At the GGA-PBEsol level, Cr2Ir3Pt3 [Fmmm] shows a polycrystalline longitudinal elastic wave velocity vl of 5.366 km s⁻¹, a vt (polycrystal) of 3.081 km s⁻¹ and a Debye temperature derived from elastic moduli of 423.9 K.

At the GGA-PBEsol level, tetragonal TaFeNi2 [#123] shows a polycrystalline longitudinal elastic wave velocity vl of 5.698 km s⁻¹, a vt (polycrystal) of 3.104 km s⁻¹ and a Debye temperature derived from elastic moduli of 452.3 K.

At the MACE-MPA-0 (machine-learned potential) level, cubic WCo4Al [#216] shows a polycrystalline longitudinal elastic wave velocity vl of 5.553 km s⁻¹, a vt (polycrystal) of 2.810 km s⁻¹ and a Debye temperature derived from elastic moduli of 413.7 K.

At the GGA-PBEsol level, W6PtAl [Pm-3] shows a polycrystalline longitudinal elastic wave velocity vl of 5.280 km s⁻¹, a vt (polycrystal) of 2.888 km s⁻¹ and a Debye temperature derived from elastic moduli of 385.5 K.

At the MACE-MPA-0 (machine-learned potential) level, cubic LiLuPtGe [#216] shows a polycrystalline longitudinal elastic wave velocity vl of 4.141 km s⁻¹, a vt (polycrystal) of 2.120 km s⁻¹ and a Debye temperature derived from elastic moduli of 276.4 K.

At the r²SCAN level, Co3Si [Cmcm] shows a polycrystalline longitudinal elastic wave velocity vl of 6.814 km s⁻¹, a vt (polycrystal) of 3.700 km s⁻¹ and a Debye temperature derived from elastic moduli of 561.5 K.

At the r²SCAN level, cubic SrIn [#221] shows a polycrystalline longitudinal elastic wave velocity vl of 3.353 km s⁻¹, a vt (polycrystal) of 1.970 km s⁻¹ and a Debye temperature derived from elastic moduli of 201.8 K.

At the SevenNet-l3i5 (machine-learned potential) level, Ir3Ge [Pm-3m] (on the lattice of Ni3Ge) shows a polycrystalline longitudinal elastic wave velocity vl of 6.919 km s⁻¹, a vt (polycrystal) of 2.144 km s⁻¹ and a Debye temperature derived from elastic moduli of 323.5 K.

At the PET-OMAD-S (machine-learned potential) level, cubic Cu6SnWSe8 [#216] shows a polycrystalline longitudinal elastic wave velocity vl of 3.507 km s⁻¹, a vt (polycrystal) of 1.711 km s⁻¹ and a Debye temperature derived from elastic moduli of 204.7 K.

At the PET-MAD-S 1.6 (machine-learned potential) level, cubic Ir2CdGa [#225] shows a polycrystalline longitudinal elastic wave velocity vl of 4.108 km s⁻¹, a vt (polycrystal) of 2.045 km s⁻¹ and a Debye temperature derived from elastic moduli of 275.6 K.

At the PET-OMat-S (machine-learned potential) level, Ta3Ru [Pm-3n] shows a polycrystalline longitudinal elastic wave velocity vl of 4.589 km s⁻¹, a vt (polycrystal) of 2.332 km s⁻¹ and a Debye temperature derived from elastic moduli of 301.3 K.

At the GGA-PBEsol level, tetragonal GdNiO2 [#123] shows a polycrystalline longitudinal elastic wave velocity vl of 5.658 km s⁻¹, a vt (polycrystal) of 3.002 km s⁻¹ and a Debye temperature derived from elastic moduli of 442.5 K.